Computed values

r²SCAN run on ordered Hg0.5Zn0.5Te (R3m, #160), applied [1-100]–[0001] shear of +4.5% finished: mean nearest-neighbour distance = 2.711 Å, smallest first-neighbour distance of mercury = 2.799 Å, distance from Hg to its farthest first-shell neighbor = 2.826 Å
GGA-PBE run on ordered Hf0.25Ti0.75Si2 (C222, #21), -3.6% biaxial (001) strain at constant perpendicular cell length finished: mean nearest-neighbour distance = 2.484 Å, smallest first-neighbour distance of silicon = 2.474 Å, distance from Si to its farthest first-shell neighbor = 3.272 Å